First-principles data

compound; space group; case; method; closest C-V contact [Å]; off-centre distance of carbon from the closest ideal nitrogen site (vacated) [Å]
V₂N; P3̄1m; C trapped at a vacancy of N, lowest-energy N site, C coordinated to 6 V; DFT-r2SCAN; 2.00; 0.00